- gaseous Ru(PMe3), name: (trimethylphosphine)ruthenium: ωB97M-V//ωB97X-D3(BJ) (remark: spin-contaminated) Ru 5s contribution to the orbital occupied by the extra electron at the optimized anion geometry 78 %, Ru 4d contribution to the orbital occupied by the extra electron at the optimized anion geometry 9 %, fraction of the relaxed anion's excess-electron orbital outside the occupied free-atom shells 11 %, root-mean-square radius of the excess electron's orbital at the optimized anion geometry 2.8 Å
- gaseous Ru(C6H6), name: (benzene)ruthenium: ωB97M-V//ωB97X-D3(BJ) Ru 5s contribution to the orbital occupied by the extra electron at the optimized anion geometry 81 %, fraction of the relaxed anion's excess-electron orbital outside the occupied free-atom shells 15 %, root-mean-square radius of the excess electron's orbital at the optimized anion geometry 2.9 Å